DFT results

Crystal & Space group & Functional & 300 K effective moment of the f-block ion in the free-ion limit [μ_B] \\
\hline
BaEu2ZnO5 & Immm, #71 & the free ion's multiplets & 3.1 \\
GdRh2GeSi & I4mm, #107 & the free ion's multiplets & 7.9 \\